Simulation summary

Within MACE-MPA-0 (machine-learned potential), Ga2PBi [I-42d] is found to have an enthalpy of formation of -0.17 eV per atom. ScNbO4 [P21/c] was studied in SevenNet-0 (machine-learned potential), where its enthalpy of formation equals -3.02 eV per atom.